Simulation summary

With r²SCAN, we obtain for Al₃B₂Sb₅ (Imm2, orthorhombic) a mean atomic volume of 24.6 Å3/atom.

With SevenNet-l3i5 (machine-learned potential), we obtain for Ga₄SrS₇ (C2/c, monoclinic) a ΔE_f of -0.93 eV atom⁻¹.